ωB97M-V/SMD//B3LYP-D4 with no outer waters predicts that aqueous [Cu(C4H4NO2)(H2O)4]⁺ (square pyramidal, doublet, ligand bound by 1 amide N; ligand, in any protonation state: succinimidate) has a Wiberg bond order from Cu to the ligand's amide N of 0.28, a lowest Cu–OH2 Wiberg bond index of 0.07 and a max. WBI(Cu–OH2) of 0.20.